Computed values

1. Cl at the Mo/TaN coincidence phase boundary, (110) plane of Mo against the Ta-terminated (0001) plane of WC-type TaN, on the highest-compression Mo site, 1 solute per 1.05 nm², 15:14 surface-cell ratio, 0.4° in-plane rotation, TaN under 1.4% and -0.7% strain: r²SCAN (remark: not checked against measurements; an idealized interface, with no sites tried inside the TaN) impurity segregation energy with respect to the substitutional position in bulk Mo (negative = attractive) 0.16 eV